Calculated properties

* single Mo adatom on In-substituted Ta(110) (In in 1/4 of the top layer): transition-state theory on PBEsol with r2SCAN+rVV10's prefactor (remark: not checked against measurements; the added element's arrangement is assumed) single-path hopping rate in the most favourable direction at 25 °C 9.2e-16 s⁻¹, single-path hopping rate in the most favourable direction at 100 °C 3.8e-10 s⁻¹, single-path hopping rate in the most favourable direction at 250 °C 0.00096 s⁻¹, single-path hopping rate in the most favourable direction at 400 °C 3.4 s⁻¹
* an O vacancy with added 2 H near the interface of amorphous Al2O3 on bixbyite In2O3(001), 0.1 Å into the amorphous Al2O3 from interface 1: HISS (remark: one site in one model; a nearby site is lower; a lower state of another sort isn't counted; a lower structure may be missing; the passivant doesn't stay bonded at the defect; the defect moves or rebonds away from this site; includes a wider rearrangement of the stack; an unsure charge correction; not checked against measurements) ΔE_rxn of passivation at EF = (Ec + Ev)/2 of bixbyite In2O3 (reference: H2 molecules, negative = exothermic) -4.51 eV